Computed values

crystal & symmetry & case & functional & remark & defect formation energy [eV] \\
\hline
tetragonal CaTaPd₆ & P4/mmm, No. 123 & neutral Hᵢ, 32-atom supercell, elemental reference states & PET-MAD-S 1.6 (machine-learned potential) & - & 0.1 \\
Ti2Ta2GeSi & P4mm & neutral Kr interstitial, 24-atom cell, from the pure elements & OFR2 & doubtful: it includes the strain energy of another functional's geometry & 11.4 \\
monoclinic Sr₄BiBr₅ & C2/m, No. 12 & neutral Hᵢ, 30-atom supercell, elemental reference states & r2SCAN & doubtful & 1.0 \\
Al6P4AsSb & Pm & neutral As vacancy, 48-atom cell, from the pure elements & LDA & doubtful: it includes the strain energy of another functional's geometry & 4.0 \\
rhombohedral Cd₇Se₅Te₂ & R3m, No. 160 & neutral Va_Cd (site 7 of 7), 42-atom supercell, elemental reference states & PBEsol & - & 2.9 \\
tetragonal Zr₃Te₂ & I4/mmm, No. 139 & neutral Va_Zr (13-fold site), Zr-rich limit, 25-atom supercell & LDA & doubtful: it includes the strain energy of another functional's geometry & 2.7 \\
rhombohedral TaWMo₄Al₂ & R-3m, No. 166 & neutral Al_Mo (8-fold site), 32-atom supercell, elemental reference states & PET-MAD-S 1.6 (machine-learned potential) & - & -0.7 \\
monoclinic CaPt₃P & C2/m, No. 12 & neutral Va_Pt (12-fold site), 30-atom supercell, elemental reference states & SevenNet-l3i5 (machine-learned potential) & - & 1.4 \\
trigonal RbScHgBr₆ & P312, No. 149 & neutral Va_Br, 27-atom supercell, elemental reference states & PBEsol & - & 2.1 \\
tetragonal PaP₂ & P4/nmm, No. 129 & neutral Va_P (5-fold site), P-rich limit, 24-atom supercell & HSE06 & doubtful: it includes the strain energy of another functional's geometry & 3.5 \\
La2Y3LuO9 & P3m1 & neutral O vacancy (site 5 of 9), 45-atom cell, from the pure elements & r2SCAN & - & 6.9 \\
tetragonal BaMg₂PtSi & I4mm, No. 107 & neutral Va_Mg, 25-atom supercell, elemental reference states & r2SCAN+SOC & doubtful: it includes the strain energy of another functional's geometry & 2.0 \\